Computed values

According to r²SCAN+U, Cs₃ThU₂O₉ (P3m1, no. 156) has a volume of 17.5 Å3/atom.